DFT (r2SCAN) gives Zr4GeN2 (Cmcm) a 4d-projected local density of states at the Fermi level per eV per zirconium atom of 0.60, a 4s-projected local density of states at the Fermi level per eV per germanium atom of 0.009, a 4p-projected local density of states at the Fermi level per eV per germanium atom of 0.091 and a 2p-projected local density of states at the Fermi level per eV per nitrogen atom of 0.080.